Simulation summary

When rhombohedral W$_2$Rh$_2$C in R-3m (-2.25% biaxial strain in the (0001) plane) is calculated with PBEsol, the volume is 12.5 Å³/atom. When monoclinic CaMgCl$_4$ in C2/m is calculated with r²SCAN+D4, the hole mass (harmonic mean over directions) is 1.298 m_e. We ran LDA on tetragonal NaMnAs in P4/nmm (+2.4% biaxial strain in the (110) plane) (remark: doubtful: the gap is so narrow that the bands may be inverted) and found that its mean electron mass is 1.43 m_e. When tetragonal Ba$_3$SnTi$_2$O$_9$ in P4/mmm (at 15 GPa) is calculated with PBEsol, the volume is 12.1 Å³/atom.